With r2SCAN+D3(BJ), we obtain for Nb substituting for Sn (next to 6 Se) in Sn2SSe3 [P-3m1] (25% Nb) (remark: doubtful: the moment doesn't fit the electron count, so bands are partly filled on this k-mesh) a total spin magnetic moment of the cell of 0.656 Bohr magnetons and a maximum local spin moment of 0.544 Bohr magnetons.

With DFT-LDA, we obtain for a neutral vacant P site (VP) (next to 3 Ca and 6 Li) in CaLiP [P31m] (supercell size: 27 atoms) (remark: doubtful: the moment doesn't fit the electron count, so bands are partly filled on this k-mesh) a total spin magnetic moment of the cell of 0.501 Bohr magnetons and a maximum local spin moment of 0.013 Bohr magnetons.

With DFT (PBEsol), we obtain for N substituting for O in Ba2TiPbO6 [Fm-3m] (16.7% N) a total spin magnetic moment of the cell of 1 Bohr magnetons and a maximum local spin moment of 0.540 Bohr magnetons.

With WC, we obtain for Sb on the Se site (SbSe) (site 2 of 2) in Sr₂SeS [P4/nmm] (x_Sb = 25%) (remark: doubtful) a total spin magnetic moment of the cell of 0.238 Bohr magnetons and a maximum local spin moment of 0.086 Bohr magnetons.

Calculations on Cd on the Li site (CdLi) in AuLiS [Fddd] (sublattice concentration 1/8) with PBE+D3(BJ) (remark: doubtful: the moment doesn't fit the electron count, so bands are partly filled on this k-mesh) yield a total spin magnetic moment of the cell of 0.568 Bohr magnetons and a maximum local spin moment of 0.243 Bohr magnetons.

Calculations on Si on the Ga site (SiGa) (site 1 of 2) in 2H ε-GaSe (sublattice concentration 1/16) with r2SCAN+D3(BJ) (remark: doubtful: the moment doesn't fit the electron count, so bands are partly filled on this k-mesh) yield a total spin magnetic moment of the cell of 0.771 Bohr magnetons and a maximum local spin moment of 0.067 Bohr magnetons.

Calculations on a neutral vacant Ga site (VGa) (site 1 of 4) in Ga₄Se₃S [P3m1] (supercell size: 32 atoms) with DFT-LDA (remark: doubtful) yield a total spin magnetic moment of the cell of 0.211 Bohr magnetons and a maximum local spin moment of 0.039 Bohr magnetons.

With r2SCAN meta-GGA, we obtain for Cl on the S site (ClS) (site 3 of 3) in Mg₄S₃Te [P3m1] (x_Cl = 16.7%) (remark: doubtful: the moment doesn't fit the electron count, so bands are partly filled on this k-mesh) a total spin magnetic moment of the cell of 0.510 Bohr magnetons and a maximum local spin moment of 0.058 Bohr magnetons.

Calculations on a neutral Li interstitial (Liᵢ) in SnGe₃Si₈ [P3m1] (supercell size: 36 atoms) with DFT (PBEsol) (remark: doubtful) yield a total spin magnetic moment of the cell of 0.496 Bohr magnetons and a maximum local spin moment of 0.010 Bohr magnetons.

Calculations on Bi on the Sn site (BiSn) (site 4 of 4) in Sn₄S₇Se [Pm] (sublattice concentration 1/8) with r2SCAN+rVV10 (remark: doubtful: the moment doesn't fit the electron count, so bands are partly filled on this k-mesh) yield a total spin magnetic moment of the cell of 0.556 Bohr magnetons and a maximum local spin moment of 0.066 Bohr magnetons.

With DFT (PBEsol), we obtain for Bi on the In site (BiIn) (site 3 of 3) in Al₂GaIn₃As₆ [P3m1] (sublattice concentration 1/9) (remark: doubtful) a total spin magnetic moment of the cell of 0.222 Bohr magnetons and a maximum local spin moment of 0.028 Bohr magnetons.

Calculations on B substituting for C (site 1 of 5) in SnSi4C5 [P3m1] (20% B) with DFT (PBEsol) (remark: doubtful) yield a total spin magnetic moment of the cell of 0.199 Bohr magnetons and a maximum local spin moment of 0.082 Bohr magnetons.

Calculations on As on the S site (AsS) (site 1 of 2) in Hf₃S₄Se₂ [P3̄m1] (x_As = 25%) with rSCAN (remark: doubtful) yield a total spin magnetic moment of the cell of 0.060 Bohr magnetons and a maximum local spin moment of 0.018 Bohr magnetons.

With DFT (PBEsol), we obtain for a neutral Ta self-interstitial (Taᵢ) in NbTaO₅ [Pm] (supercell size: 28 atoms) (remark: doubtful: the moment doesn't fit the electron count, so bands are partly filled on this k-mesh) a total spin magnetic moment of the cell of 0.853 Bohr magnetons and a maximum local spin moment of 0.258 Bohr magnetons.

With PBEsol+D3(BJ), we obtain for a neutral Sr vacancy in SrF2 [I4/mmm] (under -2.25% of biaxial strain in the (001) plane, 24-atom cell) a total spin magnetic moment of the cell of 2 Bohr magnetons and a maximum local spin moment of 0.177 Bohr magnetons.

With DFT (PBEsol), we obtain for P on the O site (PO) in TiO₂ [P3₁21] (sublattice concentration 1/18) a total spin magnetic moment of the cell of 1 Bohr magnetons and a maximum local spin moment of 0.334 Bohr magnetons.

Calculations on a neutral Pt-on-Hf antisite defect (PtHf) in NiPtHf₂Ge₂ [P4̄m2] (supercell size: 24 atoms) with r2SCAN meta-GGA yield a total spin magnetic moment of the cell of 0.001 Bohr magnetons and a maximum local spin moment of 0.000 Bohr magnetons.

With r2SCAN meta-GGA, we obtain for a neutral vacant Cd site (VCd) (site 2 of 2) in Zn₃CdO₄ [Cm] (supercell size: 32 atoms) a total spin magnetic moment of the cell of 1.97 Bohr magnetons and a maximum local spin moment of 0.406 Bohr magnetons.

Calculations on a neutral vacant Ti site (VTi) (site 2 of 2) in Ti₃HfO₈ [C222] (supercell size: 36 atoms) with DFT (PBEsol) (remark: doubtful) yield a total spin magnetic moment of the cell of 4 Bohr magnetons and a maximum local spin moment of 0.924 Bohr magnetons.

Calculations on Zn substituting for Ga in Ga2S2Te [I41md] (25% Zn) with DFT (PBEsol) (remark: doubtful: the moment doesn't fit the electron count, so bands are partly filled on this k-mesh) yield a total spin magnetic moment of the cell of 0.783 Bohr magnetons and a maximum local spin moment of 0.171 Bohr magnetons.

Calculations on Al on the Ge site (AlGe) in GeSi₅ [P2/m] (sublattice concentration 1/4) with r2SCAN meta-GGA (remark: doubtful) yield a total spin magnetic moment of the cell of 0.330 Bohr magnetons and a maximum local spin moment of 0.022 Bohr magnetons.

With revTPSS, we obtain for a neutral vacant Si site (VSi) (4-fold site) in OsSi [R3] (biaxial ε∥ = +1% on (111), 32 atoms/cell) (remark: doubtful) a total spin magnetic moment of the cell of 0.443 Bohr magnetons and a maximum local spin moment of 0.115 Bohr magnetons.

Calculations on Pb on the In site (PbIn) (site 2 of 3) in Al₂In₃P₄As [Cm] (sublattice concentration 1/9) with r2SCAN meta-GGA yield a total spin magnetic moment of the cell of 1 Bohr magnetons and a maximum local spin moment of 0.097 Bohr magnetons.

With DFT (PBEsol), we obtain for Se on the Cl site (SeCl) in Na₂HCl [R3̄m] (in-plane biaxial strain of -0.8%, (0001) orientation (pseudocubic {111}), 1-in-7 substitution) a total spin magnetic moment of the cell of 0.999 Bohr magnetons and a maximum local spin moment of 0.453 Bohr magnetons.